At the r2SCAN level, tetragonal KLiMn$_{5}$Cu$_{2}$As$_{5}$ (P4/nmm) shows a rigidity modulus of 23 GPa and a Young modulus of 59 GPa.

At the r2SCAN level, tetragonal LaCo$_{4}$Ge$_{6}$ (I$\bar{4}$2m) shows a rigidity modulus of 66 GPa and a Young modulus of 170 GPa.

According to r2SCAN+U+rVV10, Cr2Ru2O11 (P-1) has a rigidity modulus of 29 GPa and a Young modulus of 69 GPa.

At the r2SCAN+U level, CdFe4V2O12 (R3m) shows a rigidity modulus of 40 GPa and a Young modulus of 111 GPa.

According to r2SCAN+U, AgMnF₆ (P1̄) has a rigidity modulus of 18 GPa and a Young modulus of 45 GPa.

According to r2SCAN, trigonal Si$_{4}$C$_{4}$HF (P3m1) has a rigidity modulus of 61.4 GPa and a Young modulus of 150 GPa.

According to r2SCAN, tetragonal manganese disilicide (I4/mmm) has a rigidity modulus of 140 GPa and a Young modulus of 331 GPa.

According to r2SCAN, full-Heusler MnCo$_{2}$As has a rigidity modulus of 80 GPa and a Young modulus of 212 GPa.

According to r2SCAN, tetragonal Ca$_{4}$MgAgSi$_{2}$ (I4/mcm) has a rigidity modulus of 23.5 GPa and a Young modulus of 60.5 GPa.

According to r2SCAN, orthorhombic Bi$_{2}$CdO$_{6}$ (Pnnm) has a rigidity modulus of 54 GPa and a Young modulus of 141 GPa.

At the r2SCAN level, cubic aluminum phosphate (I$\bar{4}$3m) shows a rigidity modulus of 13 GPa and a Young modulus of 37 GPa. In the lab, AlPO4 (berlinite, P3121) shows a shear modulus of 33 GPa (298 K, isotropic average, constant electric field).

According to r2SCAN, YFe2SiC (Cmcm) has a rigidity modulus of 83 GPa and a Young modulus of 208 GPa.